Computed values

* tin zinc oxide Sn₅ZnO₆ in Pmm2, no. 25, -2% uniaxial strain along [010]: GLLB-SC mean electron mass 0.43 m_e
* chromium phosphide Cr₃P in I4̄2m, no. 121, -2% biaxial strain in the (110) plane: GGA-PBE density of states within about 0.4 eV of the Fermi level 1.000 states/eV per atom, mean in-plane stress, positive in tension -10.24 GPa
* sodium lanthanum zirconium oxide NaLaZr₂O₆ in Pmm2, no. 25, at 9 GPa: r²SCAN theoretical band gap 3.96 eV
* titanium selenide TiSe₂ in P3̄m1, no. 164, on the lattice of HfSe2: PBE+D3(BJ) mean distance to the nearest neighbour 2.601 Å, mean distance from the Ti site to its 6 nearest neighbours 2.601 Å
* intermetallic FePtPdNi in P2/m, no. 10, +4.5% uniaxial strain along [100]: GGA-PBE volume 13.9 Å³/atom
* ordered Si₀.₅Ge₀.₅ in Cm, no. 8, +0.8% uniaxial strain along [010]: GGA-PBE longest distance from Ge to its first shell of neighbours 2.489 Å, mean transverse strain -0.142 %
* AgLaNCl in R3m, no. 160: r²SCAN theoretical smallest direct gap 2.732 eV
* Hf3ZrO8 in P-4m2: GGA-PBE lattice constant a 3.607 Å, lattice constant c 10.50 Å, density 9.172 g/cm³, mean distance to the nearest neighbour 2.075 Å, shortest distance from O to its first shell of neighbours 2.073 Å, longest distance from O to its first shell of neighbours 2.079 Å
* sodium vanadium oxide Na₃VO₄ in I4̄2m, no. 121, +1.6% biaxial strain in the (001) plane: GGA-PBE energy relative to the unstrained cell 1.192 meV/atom, mean in-plane stress, positive in tension 0.761 GPa
* Pt₃CoGeSi₃ in Pm, no. 6: rev-vdW-DF2 density of states within about 0.2 eV of the Fermi level 0.290 states/eV per atom
* intermetallic Zr₃Ta₂ in P3m1, no. 156: EAM (force field) (remark: doubtful: it relaxed to a cell whose proportions differ from the given one's by over 8%) shear modulus (Hill average) 26.03 GPa, Young's modulus (Hill average) 72.30 GPa, elastic constant C11 141.3 GPa, elastic constant C12 106.3 GPa, elastic constant C13 73.19 GPa, elastic constant C33 185.8 GPa
* CsPbCl₂Br perovskite in P4/mmm, no. 123, -1% uniaxial strain along [100]: GGA-PBE (remark: without LO-TO splitting) top optical phonon 118 cm-1
* ordered YSc₀.₅Ga₀.₅N₂ in Cm, no. 8: PET-OMAD-S+D3(BJ) (machine-learned potential) lowest optical phonon at the zone centre (negative if imaginary) 94.67 cm⁻¹
* ordered W₀.₅Mo₀.₅O₃ in P4/n, no. 85, -1.5% uniaxial strain along [100]: HSE06@PBE theoretical smallest direct gap 2.379 eV
* KVOF₃ in C2/m, no. 12: PBE+U volume 15.9 Å³/atom
* intermetallic Fe₃Co in Cmmm, no. 65: SevenNet-l3i5 (machine-learned potential) energy of formation 0.00 eV/atom